DFT results

outward diffusion of H at the Si/Ti-terminated C54-TiSi2(131) surface (axes a < b < c, the most weakly bound atom of an adsorbed layer of 9.5 H atoms/nm² (7 per cell), with the others left on the surface, from its most stable site up to 2.15 Å deep to that on the surface) was studied in rev-vdW-DF2 (remark: not checked against measurements), where its overall activation energy (no ZPE) equals 0.23 eV, its ZPE correction to the activation energy equals -0.03 eV and its pre-exponential factor at 300 °C equals 7.8e+12 s⁻¹.